Computed values

Task: estimate the r2SCAN+rVV10 shifted to the HSE06 gap result for CaMgAsCl in R-3m.
Answer: long-wavelength limit of the optical refractive index n_∞ 2.34, optical permittivity ε_opt 5.46, refractive index at 589 nm 2.50, static electronic birefringence 0.037, Δn at 589 nm 0.063 and V-number 10

Task: estimate the r2SCAN+rVV10 shifted to the HSE06 gap result for ZrSnSe4 in Cmc2_1.
Answer: long-wavelength limit of the optical refractive index n_∞ 3.02, optical permittivity ε_opt 9.14, refractive index at 589 nm 3.54, static electronic birefringence 0.335, Δn at 589 nm 0.628 and threshold energy for direct absorption of 1 per micrometer 1.51 eV

Task: estimate the r2SCAN+rVV10 shifted to the HSE06 gap result for CsRbGeSe2S in C2/m.
Answer: long-wavelength limit of the optical refractive index n_∞ 2.02, optical permittivity ε_opt 4.07, refractive index at 589 nm 2.10, static electronic birefringence 0.169, Δn at 589 nm 0.208 and V-number 16

Task: estimate the r2SCAN shifted to the HSE06 gap + spin-orbit coupling result for Cs2BaI2Cl2 in I4/mmm.
Answer: long-wavelength limit of the optical refractive index n_∞ 1.69, optical permittivity ε_opt 2.87, refractive index at 589 nm 1.73, static electronic birefringence 0.041, Δn at 589 nm 0.047 and V-number 28

Task: estimate the r2SCAN+U shifted to the HSE06 gap result for LiCuMnCl4 in Imma.
Answer: long-wavelength limit of the optical refractive index n_∞ 1.83, optical permittivity ε_opt 3.35, refractive index at 589 nm 1.87, static electronic birefringence 0.011, Δn at 589 nm 0.015 and V-number 33

Task: estimate the r2SCAN+rVV10 shifted to the HSE06 gap result for AgInSnTe4 in I-4.
Answer: long-wavelength limit of the optical refractive index n_∞ 3.20, optical permittivity ε_opt 10.2, refractive index at 589 nm 4.21, static electronic birefringence 0.014, Δn at 589 nm 0.045 and threshold energy for direct absorption of 1 per micrometer 1.36 eV

Task: estimate the r2SCAN+U shifted to the HSE06 gap result for FeV3O8 in C2.
Answer: long-wavelength limit of the optical refractive index n_∞ 2.14, optical permittivity ε_opt 4.57, refractive index at 589 nm 1.81, static electronic birefringence 0.072, Δn at 589 nm 0.243 and threshold energy for direct absorption of 1 per micrometer 1.45 eV

Q: What does r2SCAN shifted to the HSE06 gap give for Ba2TmAg5S6 in C2/m?
A: The long-wavelength limit of the optical refractive index n_∞ is 2.50, the optical permittivity ε_opt is 6.24, the refractive index at 589 nm is 2.68, the static electronic birefringence is 0.099, the Δn at 589 nm is 0.108 and the threshold energy for direct absorption of 1 per micrometer is 2.53 eV.

Q: What does r2SCAN+rVV10 shifted to the HSE06 gap give for CsLiLaCl5 in C2/c?
A: The long-wavelength limit of the optical refractive index n_∞ is 1.62, the optical permittivity ε_opt is 2.63, the refractive index at 589 nm is 1.64, the static electronic birefringence is 0.029, the Δn at 589 nm is 0.031 and the V-number is 44.

Q: What does r2SCAN+U+rVV10 shifted to the HSE06 gap give for Rb4MnBr7 in C2/m?
A: The long-wavelength limit of the optical refractive index n_∞ is 1.93, the optical permittivity ε_opt is 3.71, the refractive index at 589 nm is 1.55, the static electronic birefringence is 0.319, the Δn at 589 nm is 1.038 and the threshold energy for direct absorption of 1 per micrometer is 1.35 eV.

Task: estimate the r2SCAN+rVV10 shifted to the HSE06 gap result for KNa2Bi in Fm-3m.
Answer: long-wavelength limit of the optical refractive index n_∞ 3.07, optical permittivity ε_opt 9.40, refractive index at 589 nm 3.62, threshold energy for direct absorption of 1 per micrometer 0.62 eV, theoretical absorption onset relative to the band gap 0.09 eV and threshold energy for direct absorption of 10 per micrometer 1.97 eV

Q: What does r2SCAN shifted to the HSE06 gap give for MgMnIn4S8 in R3m?
A: The long-wavelength limit of the optical refractive index n_∞ is 2.45, the optical permittivity ε_opt is 6.00, the refractive index at 589 nm is 2.61, the static electronic birefringence is 0.032, the Δn at 589 nm is 0.046 and the threshold energy for direct absorption of 1 per micrometer is 2.43 eV.

Q: What does r2SCAN+rVV10 shifted to the HSE06 gap give for KHg2PdBr8 in P-1?
A: The long-wavelength limit of the optical refractive index n_∞ is 2.39, the optical permittivity ε_opt is 5.71, the refractive index at 589 nm is 2.75, the static electronic birefringence is 0.110, the Δn at 589 nm is 0.604 and the threshold energy for direct absorption of 1 per micrometer is 1.59 eV.

Q: What does r2SCAN shifted to the HSE06 gap give for Tl2CuRhF6 in Fm-3m?
A: The long-wavelength limit of the optical refractive index n_∞ is 2.63, the optical permittivity ε_opt is 6.93, the refractive index at 589 nm is 4.96, the threshold energy for direct absorption of 1 per micrometer is 1.74 eV, the theoretical absorption onset relative to the band gap is 0.30 eV and the threshold energy for direct absorption of 10 per micrometer is 1.83 eV.

Q: What does r2SCAN shifted to the HSE06 gap give for NaCd2AlO4 in I-42m?
A: The long-wavelength limit of the optical refractive index n_∞ is 1.82, the optical permittivity ε_opt is 3.31, the refractive index at 589 nm is 1.88, the static electronic birefringence is 0.003, the Δn at 589 nm is 0.006 and the V-number is 15.

Q: What does r2SCAN shifted to the HSE06 gap give for AcScMoO6 in P312?
A: The long-wavelength limit of the optical refractive index n_∞ is 2.15, the optical permittivity ε_opt is 4.60, the refractive index at 589 nm is 2.23, the static electronic birefringence is 0.040, the Δn at 589 nm is 0.043 and the V-number is 19.